## Zn4MoZr (space group No. 216)
revTPSS results
average volume per atom: 14 Å3/atom